## methyl-terminated amorphous SiO2 with residual OH (2.8 Si-CH3 and 1.4 OH per nm²), a model of SiOCH, reaction [C4H7O2]* + Ru(tmm)(CO)3 → [C4H7O2]Ru(tmm)(CO)2* + CO (Ru(tmm)(CO)3 = tricarbonyl(trimethylenemethane)ruthenium) at a full inhibitor layer of butanoic acid (bound by nPrCOOH + OH* → C4H7O2* + H2O; 0.7 per nm²), surface cell area 1.45 nm², p = 10 Pa
transition-state theory on HSE06-D3(BJ)//r2SCAN+rVV10 results
remark: not checked against measurements; an unconfirmed saddle; one patch of a glass that a learned potential made; the slab may have a lower form; with estimated vibrations
log₁₀ of the net reaction rate per surface site (s⁻¹) at 150 °C, side reactions ignored: -17.6
log₁₀ of the net reaction rate per surface site (s⁻¹) at 250 °C, side reactions ignored: -14.3
log₁₀ of the net reaction rate per surface site (s⁻¹) at 350 °C, side reactions ignored: -12.1

## amorphous HfO2 with 6.7×10¹⁴ OH/cm², reaction O-[C6H11]* + Ru(EtCp)2 → O-Ru(EtCp)* + [C6H11]EtCp (Ru(EtCp)2 = bis(ethylcyclopentadienyl)ruthenium) at a full inhibitor layer of 3-hexyne (bound by hexyne + H* → C6H11*; 2.5 per nm²), surface cell area 1.19 nm², p = 10 Pa
transition-state theory on optB88-vdW//r2SCAN+rVV10 results
remark: not checked against measurements; an unconfirmed saddle; one patch of a glass that a learned potential made; the separated products may be too high; with estimated vibrations
log₁₀ of the net reaction rate per surface site (s⁻¹) at 150 °C, side reactions ignored: -32.8
log₁₀ of the net reaction rate per surface site (s⁻¹) at 250 °C, side reactions ignored: -26.9
log₁₀ of the net reaction rate per surface site (s⁻¹) at 350 °C, side reactions ignored: -22.9

## bare W(110), reaction HfCp(NMe2)3 → Hf(C5H5)(NMe2)2* + NMe2* (HfCp(NMe2)3 = (cyclopentadienyl)tris(dimethylamido)hafnium) at a full inhibitor layer of diethyl sulfide (bound by Et2S → C2H5S* + C2H5*; 2.7 per nm²), 1.48 nm² cell, gas at 10 Pa
transition-state theory on r2SCAN+rVV10 results
remark: not checked against measurements; a product has no bond to the surface, and might desorb; from a constrained structure, not a true saddle; the inhibitors move aside, over an unknown barrier; the product can fall back, so it assumes a further step that takes 1 s; with estimated vibrations
log₁₀ of the net reaction rate per surface site (s⁻¹) at 150 °C, side reactions ignored: -33.0
log₁₀ of the net reaction rate per surface site (s⁻¹) at 250 °C, side reactions ignored: -30.5
log₁₀ of the net reaction rate per surface site (s⁻¹) at 350 °C, side reactions ignored: -28.8

## amorphous Si3N4 with surface densities of 4.3 NH2 and 4.3 NH per nm², reaction N-[C4H8O]* + HfCp2Me2 → N-Hf(C5H5)2Me* + [C4H8O]Me* (HfCp2Me2 = bis(cyclopentadienyl)dimethylhafnium) at a full inhibitor layer of butanal (bound by butanal → C4H8O*; 0.9 per nm²), surface cell area 1.16 nm², p = 10 Pa
transition-state theory on HSE06-D3(BJ)//r2SCAN+rVV10 results
remark: not checked against measurements; a structure isn't fully relaxed; from a constrained structure, not a true saddle; its edge-sharing tetrahedra may be unusually reactive; one patch of a glass that a learned potential made; the final products' energy is unknown; the slab has a lower form; with estimated vibrations
log₁₀ of the net reaction rate per surface site (s⁻¹) at 150 °C, side reactions ignored: -48.3
log₁₀ of the net reaction rate per surface site (s⁻¹) at 250 °C, side reactions ignored: -39.6
log₁₀ of the net reaction rate per surface site (s⁻¹) at 350 °C, side reactions ignored: -33.7